crystal; symmetry; theory; result
monoclinic MgPt2Ni; #12; PBEsol+SOC; "N(E) within ~0.4 eV of E_F 0.913 states/eV per atom; largest local magnetic moment (spin contribution) 0.315 Bohr magnetons; maximum absolute local orbital moment 0.025 Bohr magnetons"
orthorhombic Nb3Ru6In2Ga; #71; optPBE-vdW; "N(E) within ~0.4 eV of E_F 0.268 states/eV per atom; mixing energy relative to NbRu2Ga and NbRu2In in the Fm-3m structure 6.577 meV/atom"
tetragonal CoRu3Pd4Si4; #121; AM05; "N(E) within ~0.4 eV of E_F 0.950 states/eV per atom; spin polarization near the Fermi level -13.89 %; largest local magnetic moment (spin contribution) 0.713 Bohr magnetons"
ZnZrBi; P4/nmm; optB86b-vdW; N(E) within ~0.4 eV of E_F 0.495 states/eV per atom